First-principles data

Task: estimate the PET-MAD-S 1.6 (machine-learned potential) result for HfZrSiPd in Pm.
Answer: bulk modulus 142 GPa